Calculated properties

r²SCAN+SOC run on Zn4ZrBi2As2 (space group P4/mmm) finished: volume = 23.2 Å³ per atom